- monoclinic HfO2 (P21/c), Ba on Hf's site next to F on O's site, on the O site with 3 Hf neighbours at a mean 2.08 Å, net spin 1 μB at charge 0 and 0 μB at charge -1: HSE06 hybrid DFT (remark: one charge is never the lowest (negative U)) transition level ε(0/−1) measured from the VBM 1.36 eV, transition level ε(0/−1) measured down from the CBM 4.36 eV